Simulation summary

Mo3Nb4W (space group P4/mmm), Cr-on-Mo substitution (site 1 of 2), 1 in every 12 substituted by r2SCAN+rVV10 → substitution energy 0.79 eV
Pt5Zr3 (space group P4/mmm), Y-on-Zr substitution (14-fold site), 1 in every 12 substituted by DFT-HSE06 (remark: doubtful) → substitution energy 0.24 eV
GaIr3Y2 (space group R-3m), Ge-on-Ga substitution, 1 in every 4 substituted by DFT-PBEsol → substitution energy -0.11 eV
BaIrNiCu (space group R3m), Ag substituting for Ir, 1 in 8 by DFT (LDA) (remark: doubtful: it includes the strain energy of another functional's geometry) → substitution energy 0.19 eV
GeSi (space group Pmm2), P-on-Si substitution (site 3 of 5), 1 in every 16 substituted by r2SCAN+rVV10 → substitution energy 0.57 eV
AlGa7Sb8 (space group Amm2), Zn-on-Ga substitution (site 3 of 4), 1 in every 14 substituted by DFT-HSE06 (remark: doubtful: it includes the strain energy of another functional's geometry) → substitution energy 0.67 eV
GeSi11 (space group C222), As-on-Ge substitution, 1 in every 4 substituted by optB88-vdW (remark: doubtful: it includes the strain energy of another functional's geometry) → substitution energy 0.51 eV
In5Rh (space group Pmma), Ag-on-In substitution (site 1 of 4), 1 in every 20 substituted by DFT-PBEsol → substitution energy 0.24 eV
Cd4HgSeTe4 (space group Cm), vanadium-on-Cd substitution (site 4 of 4), 1 in every 12 substituted by DFT-r2SCAN → substitution energy 0.73 eV
Fe6Ge4HfSi2 (space group P6/mmm), Co-on-Fe substitution, 1 in every 18 substituted by DFT-r2SCAN (remark: doubtful: this method may have relaxed the cell to another structure than the given one) → substitution energy -0.09 eV
BaHf4S8 (space group R-3m), O-on-S substitution (site 2 of 2), 1 in every 16 substituted by DFT-r2SCAN (remark: doubtful) → substitution energy -2.03 eV
AuNb2Ru2 (space group P4/mbm), Ni-on-Au substitution, 1 in every 6 substituted by DFT-r2SCAN → substitution energy 0.89 eV
La2Rh4AgSn3 (space group C222), As substituting for Sn (8-fold site), 1 in 9 by DFT-r2SCAN → substitution energy -0.43 eV
BPSi2 (space group I-42d), Al-on-B substitution, 1 in every 10 substituted by DFT-r2SCAN → substitution energy 1.93 eV
IrSn (space group P-3m1), Mo substituting for Sn, 1 in 18 by DFT-r2SCAN → substitution energy 1.30 eV
defect chalcopyrite manganese gallium selenide, Ag-on-Mn substitution, 1 in every 5 substituted by vdW-DF-cx (remark: doubtful: it includes the strain energy of another functional's geometry) → substitution energy 0.98 eV